r²SCAN+rVV10 run on C₂H₃CuN₄S (P2₁/c) finished: layer thickness between outermost atomic planes = 9.01 angstrom, interlayer d-spacing of the bulk = 7.81 angstrom, min. interlayer contact length = 2.22 angstrom
r²SCAN+rVV10 run on HfHSBr (R3m) finished: layer thickness between outermost atomic planes = 3.51 angstrom, layer strain upon isolation from the bulk = 0.0 %, interlayer d-spacing of the bulk = 6.61 angstrom, min. interlayer contact length = 3.72 angstrom